First-principles data

crystal, system, method, remark, result
"NH2/NH-terminated β-Si3N4(0001) (6.0 NH2 nm⁻², 6.0 NH nm⁻²)", "band of the antisymmetric N-H stretch of hydrogen-bonded NH2 bonded to Si (one mode per cell) at the reacting site after the step Mo(CO)6 → Mo(CO)5* + CO, supercell cross-section 1.5 nm²", rev-vdW-DF2, the product may have lower forms, average interatomic distance in the bonds that stretch 1.020 angstrom
H-terminated Si(111) (one H per surface Si atom), "band of the antisymmetric C-H stretch of CH3 bonded to N (6 modes per cell) at the reacting site after the step Si-H* + Hf(NEtMe)4 → Si-Hf(NEtMe)3* + HNEtMe, supercell cross-section 1.2 nm²", r²SCAN+rVV10, the product may have lower forms, average interatomic distance in the bonds that stretch 1.099 angstrom; Cartesian IFC between the bonded atoms in the bond direction 27.9 eV/Å²
amorphous SiO2 with 4.1 OH per nm², "band of the Si-I stretch of I bonded to Si (mixed with the skeletal bend at SiH2 bonded to I and O; one mode per cell) at the reacting site after the step O-H* + SiH2I2 → O-SiH2I* + HI, 1.5 nm² cell", DFT-PBEsol, "one small patch, and a learned potential made the glass; the product may have lower forms", average interatomic distance in the bonds that stretch 2.464 angstrom